Relaxed structures from a DFT study of interstitial B at the 90° Shockley partial in C (Fd-3m)

They can include metastable forms and reference structures, such as a clean host or a free molecule. Learned potentials proposed many of the starting structures, and made any amorphous part.

The defect in the dipole's cell (BC576, charge -2, net moment 1 μB), relaxed in r2SCAN:
577
Lattice="12.3639 -12.4029 0.0097 13.8274 12.4029 -0.0127 0 0 10.0687" pbc="T T T"
C 12.927 -10.567 0.02
C 14.337 -10.039 0.019
C 9.924 -8.508 0.014
C 14.277 -8.497 0.013
C 11.369 -7.986 0.013
C 15.698 -7.969 0.008
C 6.928 -6.454 0.012
C 11.343 -6.435 0.011
C 15.681 -6.447 0.005
C 8.4 -5.916 0.005
C 12.797 -5.926 0.01
C 12.814 -4.382 0.009
C 14.275 -3.882 0.006
C 5.401 -3.847 0.005
C 9.896 -3.837 0.007
C 22.798 -2.383 -0.001
C 9.957 -2.285 0.01
C 14.343 -2.338 0.007
C 15.812 -1.855 0.003
C 2.356 -1.815 0.018
C 11.473 -1.789 0.01
C 16.01 -0.314 0.006
C 2.195 -0.247 0.036
C 11.627 -0.244 0.02
C 17.645 0.142 0.01
C 0.708 0.266 0.021
C 4.981 0.315 0.048
C 13.114 0.256 0.011
C 17.763 1.698 0.02
C 13.26 1.803 0.011
C 22.389 1.798 0.009
C 4.835 1.889 0.007
C 8.999 1.931 0.017
C 19.341 2.221 0.034
C 14.758 2.303 0.012
C 23.821 2.344 0.003
C 10.432 2.379 0.006
C 19.295 3.811 0.011
C 10.488 3.905 0.001
C 14.828 3.851 0.009
C 11.936 4.398 0.002
C 16.318 4.351 0.012
C 20.779 4.368 0.007
C 11.954 5.932 -0.001
C 16.325 5.914 0.006
C 13.4 6.442 0
C 17.794 6.44 0.006
C 13.377 7.986 -0.002
C 17.768 8.008 0
C 10.486 8.483 -0.01
C 14.817 8.506 -0.001
C 14.751 10.054 0
C 11.837 10.56 -0.01
C 8.775 0.449 0.174
C 7.274 0.459 0.843
C 6.948 1.944 1.138
C 17.836 -6.448 1.248
C 20.715 -3.97 1.248
C 7.662 -3.809 1.236
C 20.688 -2.479 1.237
C 7.673 -2.23 1.205
B 20.461 0.193 1.227
C 8.328 2.477 1.246
C 5.48 4.453 1.227
C 10.758 -10.574 1.276
C 12.18 -10.047 1.277
C 12.112 -8.501 1.273
C 16.424 -8.476 1.26
C 9.173 -7.991 1.274
C 13.544 -7.985 1.271
C 9.145 -6.43 1.268
C 13.521 -6.446 1.268
C 19.279 -5.962 1.253
C 6.186 -5.934 1.272
C 10.609 -5.913 1.27
C 14.96 -5.939 1.265
C 19.277 -4.466 1.256
C 10.62 -4.358 1.269
C 14.974 -4.412 1.265
C 6.171 -4.345 1.261
C 12.099 -3.859 1.269
C 16.414 -3.929 1.261
C 16.457 -2.41 1.262
C 3.127 -2.322 1.277
C 12.166 -2.314 1.271
C 17.878 -1.98 1.274
C 22.073 -1.879 1.26
C 4.587 -1.762 1.285
C 13.652 -1.815 1.267
C 9.261 -1.737 1.251
C 13.793 -0.27 1.263
C 21.965 -0.322 1.266
C 4.436 -0.2 1.345
C 9.515 -0.188 1.312
C 15.291 0.223 1.256
C 2.892 0.291 1.307
C 10.971 0.284 1.285
C 24.742 0.258 1.263
C 11.104 1.833 1.269
C 15.464 1.767 1.264
C 20.139 1.761 1.288
C 2.714 1.853 1.271
C 17.016 2.246 1.272
C 12.571 2.329 1.267
C 21.602 2.319 1.274
C 4.101 2.4 1.26
C 17.055 3.816 1.267
C 12.641 3.872 1.262
C 21.546 3.87 1.267
C 8.347 3.961 1.253
C 18.553 4.328 1.274
C 9.786 4.43 1.256
C 14.11 4.375 1.263
C 9.796 5.943 1.255
C 14.128 5.923 1.26
C 18.542 5.919 1.264
C 11.232 6.449 1.255
C 15.59 6.437 1.261
C 11.213 7.98 1.252
C 15.564 7.993 1.259
C 12.64 8.502 1.254
C 17.019 8.526 1.26
C 12.578 10.046 1.252
C 13.995 10.572 1.256
C 13.853 12.143 1.26
C 18.112 -0.508 1.403
C 19.544 -0.548 2.148
C 7.37 -0.157 2.317
C 19.926 -1.988 2.424
C 6.207 2.469 2.434
C 12.93 -10.567 2.536
C 14.339 -10.037 2.537
C 9.927 -8.505 2.534
C 14.277 -8.498 2.53
C 11.37 -7.985 2.532
C 15.699 -7.975 2.525
C 6.93 -6.453 2.531
C 15.679 -6.454 2.523
C 11.344 -6.435 2.529
C 17.113 -5.954 2.515
C 8.401 -5.909 2.524
C 12.796 -5.927 2.528
C 17.116 -4.452 2.52
C 12.812 -4.384 2.527
C 8.398 -4.332 2.514
C 18.551 -3.989 2.524
C 14.27 -3.886 2.526
C 5.433 -3.817 2.525
C 9.891 -3.83 2.528
C 18.552 -2.522 2.518
C 22.801 -2.38 2.513
C 9.941 -2.274 2.533
C 14.335 -2.346 2.527
C 5.388 -2.22 2.517
C 15.788 -1.863 2.525
C 2.348 -1.817 2.53
C 11.465 -1.785 2.534
C 7.019 -1.696 2.452
C 15.911 -0.312 2.523
C 24.073 -0.268 2.529
C 2.19 -0.246 2.541
C 11.618 -0.242 2.548
C 17.357 0.13 2.545
C 22.589 0.234 2.516
C 0.714 0.266 2.528
C 13.112 0.257 2.535
C 17.703 1.692 2.54
C 13.261 1.803 2.525
C 22.387 1.807 2.528
C 4.81 1.94 2.526
C 8.968 1.88 2.515
C 14.759 2.302 2.522
C 23.823 2.346 2.525
C 10.418 2.357 2.523
C 19.3 3.807 2.541
C 10.479 3.895 2.517
C 14.829 3.851 2.52
C 6.203 3.964 2.469
C 11.932 4.392 2.518
C 16.32 4.352 2.521
C 20.783 4.372 2.528
C 7.633 4.455 2.503
C 11.951 5.929 2.514
C 16.328 5.918 2.518
C 7.635 5.955 2.509
C 13.399 6.44 2.516
C 17.802 6.445 2.519
C 9.075 6.45 2.513
C 9.063 7.963 2.509
C 13.376 7.984 2.513
C 17.779 8.024 2.516
C 10.486 8.488 2.51
C 14.815 8.504 2.515
C 14.748 10.052 2.514
C 11.839 10.562 2.51
C 8.822 0.32 2.554
C 19.346 2.191 2.564
C 5.03 0.444 2.699
C 6.521 0.453 3.377
C 19.315 -0.113 3.459
C 6.851 1.932 3.67
C 5.484 4.451 3.749
C 10.76 -10.578 3.797
C 12.182 -10.048 3.797
C 12.113 -8.502 3.792
C 16.424 -8.469 3.788
C 9.175 -7.985 3.794
C 13.544 -7.985 3.79
C 9.147 -6.427 3.787
C 13.521 -6.447 3.787
C 17.84 -6.445 3.77
C 19.283 -5.95 3.779
C 6.184 -5.934 3.788
C 10.61 -5.913 3.787
C 14.96 -5.939 3.784
C 10.621 -4.36 3.786
C 14.973 -4.413 3.785
C 19.28 -4.448 3.781
C 6.17 -4.348 3.781
C 12.099 -3.86 3.786
C 16.413 -3.925 3.782
C 20.702 -3.92 3.773
C 7.658 -3.81 3.772
C 16.46 -2.411 3.788
C 20.674 -2.381 3.759
C 3.117 -2.331 3.783
C 12.167 -2.316 3.788
C 7.665 -2.227 3.754
C 17.882 -1.953 3.794
C 22.068 -1.865 3.758
C 4.556 -1.763 3.78
C 13.648 -1.816 3.786
C 9.222 -1.737 3.811
C 17.993 -0.433 3.798
C 13.784 -0.267 3.791
C 21.933 -0.304 3.763
C 4.288 -0.193 3.842
C 15.257 0.226 3.785
C 2.843 0.285 3.81
C 10.922 0.29 3.82
C 24.764 0.254 3.778
C 11.095 1.834 3.788
C 15.447 1.774 3.782
C 2.711 1.857 3.789
C 12.568 2.327 3.782
C 16.985 2.266 3.777
C 21.63 2.343 3.811
C 4.102 2.416 3.787
C 8.293 2.396 3.756
C 17.043 3.827 3.779
C 8.33 3.925 3.761
C 12.64 3.872 3.778
C 21.553 3.881 3.789
C 18.543 4.341 3.785
C 9.776 4.413 3.771
C 14.109 4.375 3.777
C 9.789 5.936 3.769
C 14.127 5.922 3.775
C 18.538 5.923 3.779
C 11.231 6.442 3.769
C 15.588 6.435 3.776
C 11.213 7.971 3.765
C 15.563 7.989 3.773
C 12.642 8.497 3.769
C 17.015 8.521 3.773
C 12.582 10.041 3.767
C 14.001 10.57 3.773
C 13.871 12.142 3.776
C 9.368 -0.192 3.859
C 20.189 1.779 3.892
C 20.474 0.276 4.147
C 6.428 -0.178 4.832
C 14.28 -8.495 5.049
C 15.701 -7.965 5.044
C 11.341 -6.436 5.048
C 15.685 -6.442 5.041
C 8.398 -5.916 5.042
C 12.795 -5.927 5.046
C 17.125 -5.936 5.032
C 12.811 -4.383 5.046
C 17.135 -4.42 5.037
C 8.401 -4.343 5.031
C 14.271 -3.883 5.043
C 18.584 -3.929 5.042
C 5.4 -3.847 5.039
C 9.895 -3.838 5.043
C 22.806 -2.407 5.021
C 5.34 -2.292 5.03
C 9.956 -2.285 5.045
C 14.335 -2.341 5.046
C 15.794 -1.852 5.041
C 11.47 -1.789 5.045
C 6.795 -1.723 4.964
C 15.93 -0.301 5.042
C 24.087 -0.28 5.025
C 17.413 0.174 5.029
C 22.636 0.199 5.002
C 13.104 0.257 5.046
C 17.682 1.729 5.022
C 13.255 1.804 5.043
C 4.835 1.89 5.042
C 14.75 2.307 5.04
C 6.209 2.449 4.966
C 10.433 2.379 5.039
C 10.488 3.905 5.033
C 14.824 3.854 5.038
C 6.199 3.953 4.997
C 7.632 4.444 5.017
C 11.936 4.398 5.034
C 16.312 4.356 5.038
C 20.769 4.367 5.044
C 7.636 5.947 5.02
C 11.954 5.931 5.031
C 16.323 5.916 5.036
C 9.073 6.448 5.024
C 13.401 6.441 5.033
C 17.793 6.441 5.037
C 9.061 7.966 5.024
C 13.378 7.984 5.03
C 17.767 8.008 5.033
C 10.489 8.476 5.017
C 14.818 8.504 5.033
C 14.753 10.052 5.034
C 11.844 10.55 5.021
C 12.932 -10.567 5.057
C 14.34 -10.038 5.055
C 9.921 -8.512 5.054
C 11.368 -7.987 5.052
C 6.925 -6.454 5.05
C 18.611 -2.402 5.05
C 20.054 -1.896 5.092
C 2.358 -1.816 5.052
C 2.2 -0.247 5.073
C 11.623 -0.243 5.056
C 0.718 0.265 5.059
C 4.981 0.316 5.082
C 22.388 1.78 5.053
C 9 1.931 5.051
C 19.273 2.258 5.072
C 23.822 2.338 5.051
C 19.275 3.824 5.052
C 8.776 0.449 5.208
C 20.434 -0.405 5.492
C 7.274 0.459 5.877
C 7.672 -2.23 6.24
C 21.904 -0.427 6.162
C 6.948 1.944 6.172
C 10.76 -10.581 6.312
C 12.182 -10.05 6.313
C 12.113 -8.503 6.309
C 16.426 -8.474 6.295
C 9.155 -8.018 6.309
C 13.546 -7.983 6.306
C 9.132 -6.443 6.303
C 13.523 -6.443 6.303
C 17.839 -6.445 6.283
C 19.282 -5.96 6.288
C 6.182 -5.932 6.307
C 10.603 -5.922 6.306
C 14.966 -5.931 6.3
C 19.283 -4.461 6.293
C 10.615 -4.363 6.304
C 14.982 -4.399 6.299
C 6.169 -4.344 6.296
C 20.712 -3.964 6.312
C 12.096 -3.861 6.305
C 16.43 -3.904 6.295
C 7.661 -3.809 6.271
C 20.705 -2.469 6.33
C 16.483 -2.369 6.295
C 3.127 -2.323 6.311
C 12.162 -2.315 6.307
C 17.928 -1.892 6.295
C 22.106 -1.935 6.287
C 4.587 -1.762 6.319
C 13.646 -1.814 6.305
C 9.26 -1.737 6.286
C 13.779 -0.265 6.307
C 18.046 -0.331 6.272
C 9.515 -0.188 6.348
C 15.259 0.232 6.3
C 24.745 0.249 6.291
C 2.894 0.291 6.343
C 10.971 0.284 6.322
C 11.104 1.833 6.305
C 15.444 1.779 6.301
C 2.716 1.853 6.306
C 21.547 2.228 6.308
C 12.571 2.329 6.303
C 16.98 2.274 6.301
C 4.103 2.4 6.295
C 8.329 2.476 6.28
C 17.037 3.832 6.301
C 21.503 3.828 6.3
C 12.641 3.873 6.297
C 8.348 3.96 6.286
C 18.535 4.346 6.309
C 9.786 4.43 6.288
C 14.109 4.376 6.298
C 5.482 4.454 6.262
C 9.797 5.942 6.286
C 14.127 5.923 6.294
C 18.535 5.926 6.3
C 11.234 6.446 6.288
C 15.589 6.436 6.295
C 11.216 7.974 6.285
C 15.564 7.992 6.294
C 12.642 8.496 6.287
C 17.019 8.526 6.294
C 12.581 10.038 6.284
C 13.997 10.568 6.29
C 13.856 12.139 6.294
C 4.437 -0.201 6.38
C 19.896 1.714 6.363
C 19.509 0.165 6.465
C 7.37 -0.157 7.352
C 17.118 -5.947 7.546
C 17.126 -4.438 7.549
C 8.395 -4.335 7.548
C 18.564 -3.973 7.544
C 18.576 -2.489 7.547
C 7.019 -1.696 7.487
C 24.045 -0.284 7.528
C 17.394 0.175 7.533
C 22.528 0.205 7.5
C 22.357 1.769 7.542
C 8.968 1.88 7.55
C 23.809 2.329 7.549
C 6.207 2.467 7.468
C 6.203 3.962 7.502
C 7.633 4.452 7.536
C 7.637 5.949 7.541
C 11.951 5.928 7.55
C 9.08 6.437 7.546
C 9.071 7.941 7.549
C 13.377 7.983 7.549
C 10.492 8.474 7.548
C 14.748 10.051 7.549
C 11.842 10.552 7.541
C 12.931 -10.567 7.57
C 14.34 -10.037 7.571
C 9.914 -8.52 7.564
C 14.279 -8.497 7.564
C 11.365 -7.992 7.564
C 15.701 -7.973 7.558
C 6.922 -6.458 7.564
C 11.34 -6.439 7.563
C 15.683 -6.449 7.556
C 8.394 -5.917 7.557
C 12.796 -5.927 7.561
C 12.813 -4.383 7.561
C 14.275 -3.879 7.558
C 5.432 -3.816 7.56
C 9.888 -3.833 7.563
C 22.813 -2.398 7.554
C 9.94 -2.275 7.568
C 14.341 -2.337 7.559
C 5.388 -2.22 7.551
C 19.962 -1.957 7.605
C 2.348 -1.818 7.565
C 11.464 -1.786 7.571
C 15.801 -1.844 7.554
C 15.934 -0.293 7.555
C 2.189 -0.247 7.577
C 11.618 -0.242 7.588
C 0.711 0.264 7.563
C 8.822 0.32 7.589
C 13.113 0.259 7.578
C 17.664 1.73 7.582
C 13.261 1.804 7.566
C 4.81 1.939 7.56
C 19.26 2.246 7.609
C 14.758 2.306 7.565
C 10.418 2.356 7.557
C 19.268 3.821 7.583
C 10.48 3.894 7.55
C 14.826 3.854 7.56
C 11.933 4.392 7.554
C 16.315 4.355 7.562
C 20.763 4.356 7.561
C 16.326 5.92 7.557
C 13.399 6.439 7.552
C 17.799 6.449 7.557
C 17.777 8.026 7.552
C 14.816 8.503 7.55
C 5.03 0.443 7.734
C 19.649 -0.465 7.827
C 6.521 0.453 8.411
C 18.145 -0.469 8.661
C 6.851 1.931 8.704
C 10.75 -10.581 8.822
C 12.177 -10.051 8.825
C 12.11 -8.504 8.823
C 16.423 -8.47 8.821
C 9.167 -8.001 8.822
C 13.544 -7.985 8.822
C 9.14 -6.436 8.817
C 13.522 -6.445 8.819
C 17.839 -6.449 8.801
C 19.28 -5.958 8.807
C 6.183 -5.935 8.822
C 10.607 -5.918 8.819
C 14.963 -5.936 8.815
C 19.279 -4.461 8.809
C 10.619 -4.362 8.819
C 14.979 -4.406 8.815
C 6.169 -4.348 8.815
C 20.715 -3.966 8.811
C 12.1 -3.86 8.819
C 16.423 -3.917 8.809
C 7.657 -3.81 8.806
C 20.688 -2.467 8.816
C 16.472 -2.392 8.808
C 3.116 -2.331 8.818
C 12.169 -2.315 8.822
C 7.664 -2.227 8.788
C 17.905 -1.952 8.789
C 22.069 -1.882 8.802
C 4.555 -1.763 8.815
C 13.656 -1.813 8.82
C 9.221 -1.738 8.846
C 13.803 -0.267 8.831
C 21.935 -0.309 8.78
C 15.303 0.229 8.83
C 20.473 0.165 8.827
C 2.842 0.285 8.844
C 24.732 0.253 8.802
C 20.139 1.729 8.843
C 11.095 1.834 8.824
C 15.46 1.774 8.832
C 2.71 1.856 8.823
C 12.569 2.327 8.82
C 16.994 2.259 8.839
C 21.598 2.301 8.818
C 4.101 2.415 8.821
C 8.293 2.395 8.791
C 17.044 3.826 8.829
C 8.331 3.922 8.795
C 12.64 3.872 8.815
C 21.535 3.858 8.814
C 18.539 4.348 8.83
C 5.484 4.449 8.781
C 9.778 4.409 8.805
C 14.11 4.375 8.816
C 9.793 5.926 8.804
C 14.127 5.922 8.812
C 18.536 5.926 8.818
C 11.232 6.44 8.807
C 15.588 6.435 8.814
C 11.215 7.971 8.806
C 15.562 7.99 8.81
C 12.642 8.498 8.806
C 17.014 8.522 8.809
C 12.581 10.043 8.805
C 13.998 10.57 8.807
C 13.856 12.141 8.804
C 4.287 -0.194 8.877
C 9.368 -0.192 8.894
C 10.921 0.29 8.856
C 6.428 -0.178 9.866
C 6.795 -1.723 9.998
C 20.063 -0.475 10.032
C 6.208 2.448 10
C 6.198 3.952 10.031
C 17.118 -5.945 10.063
C 17.126 -4.436 10.067
C 8.402 -4.343 10.063
C 18.566 -3.958 10.066
C 18.578 -2.456 10.065
C 5.34 -2.292 10.064
C 20 -1.953 10.053
C 24.069 -0.269 10.062
C 22.605 0.226 10.064
C 7.631 4.442 10.051
C 7.635 5.943 10.054
C 9.079 6.434 10.058
C 9.068 7.94 10.057
